According to RPBE, the (100) face of GaCo4Mn3 (No. 139) (slab: large) has a RPBE adsorption energy of C of 0.98 eV, a ΔE_ads(CO) at the RPBE level of -1.75 eV and a ΔE_C* − ΔE_CO* from RPBE of 2.73 eV.

According to RPBE, the (111) face of Tl7Pu (No. 225) (remark: relaxed again to a volume 9% larger than its try's) has a RPBE adsorption energy of C of 3.83 eV.

According to RPBE, the (104) face of Al4Fe3Mn (No. 123) has a RPBE adsorption energy of C of 2.29 eV.

At the RPBE level, the (110) face of indium arsenide shows a RPBE adsorption energy of C of 4.61 eV.

At the RPBE level, the (110) face of cadmium telluride (remark: relaxed again to a volume 9% larger than its try's) shows a RPBE adsorption energy of C of 5.67 eV.

At the RPBE level, the (102) surface of CoNiGa2 (P4/mmm) shows a RPBE adsorption energy of C of 2.431 eV, a ΔE_ads(CH3) at the RPBE level of 1.14 eV and a ΔE_C* − ΔE_CH3* from RPBE of 1.29 eV.

According to RPBE, the (101) face of RhScGe (No. 62) has a RPBE adsorption energy of C of 2.40 eV.

According to RPBE, the (21-31) face of In12Pt7La2 (No. 174) has a RPBE adsorption energy of C of 3.13 eV, a ΔE_ads(CH3) at the RPBE level of 0.56 eV and a ΔE_C* − ΔE_CH3* from RPBE of 2.57 eV.

According to RPBE, the (0001) face of NbLi7O6 (No. 146) has a RPBE adsorption energy of C of 5.27 eV.

According to RPBE, the (001) face of BiNi2Ho5 (No. 140) has a RPBE adsorption energy of C of 1.41 eV.

At the RPBE level, the (31-1) face of NbHfC2 (No. 12) shows a RPBE adsorption energy of C of 2.89 eV, a RPBE adsorption energy of O of 0.18 eV and a DFT-RPBE ΔΔE_ads(C − O) of 2.71 eV.

According to RPBE, the (10-1) surface of Rb6AlSb3 (P21/m) (remark: relaxed again to an a axis 7% longer than its try's) has a RPBE adsorption energy of C of 4.22 eV.

According to RPBE, the (110) face of AlCu2Ni2Ce (No. 65) (slab: large) has a RPBE adsorption energy of C of 1.99 eV, a RPBE adsorption energy of O of -2.29 eV and a DFT-RPBE ΔΔE_ads(C − O) of 4.279 eV.

At the RPBE level, the (100) face of InAsS (No. 11) shows a RPBE adsorption energy of C of 4.65 eV.

At the RPBE level, the (10-10) face of Zn4Mg6Ba (No. 187) shows a RPBE adsorption energy of C of 3.18 eV.

At the RPBE level, W4ZrHf (No. 216) (remark: −0.14 eV on another face) shows a RPBE adsorption energy of C of 0.21 eV.

According to RPBE, the (110) face of A15 Mo3Ge (No. 223) has a RPBE adsorption energy of C of 1.40 eV, a RPBE adsorption energy of O of -0.77 eV and a DFT-RPBE ΔΔE_ads(C − O) of 2.17 eV.

According to RPBE, the (010) face of Ga2CuEu (No. 63) (remark: relaxed again to a volume 9% larger than its try's) has a RPBE adsorption energy of C of 3.45 eV.

According to RPBE, the (102) surface of LaSnO (P4/nmm) has a RPBE adsorption energy of C of 3.49 eV.

At the RPBE level, the (11-24) surface of KCuTe (P63/mmc) shows a RPBE adsorption energy of C of 5.09 eV.

According to RPBE, the (0001) surface of Ca9Ge5 (P63/m) has a RPBE adsorption energy of C of 3.00 eV.

At the RPBE level, the (11-20) face of Ga4CdSb4Se (No. 160) (remark: relaxed again to a volume 9% larger than its try's) shows a RPBE adsorption energy of C of 4.34 eV.

At the RPBE level, the (01-15) face of Ga2Sm2Se (No. 166) shows a RPBE adsorption energy of C of 3.04 eV.

According to RPBE, the (131) face of AgPt4Mg (No. 65) has a RPBE adsorption energy of C of 2.24 eV.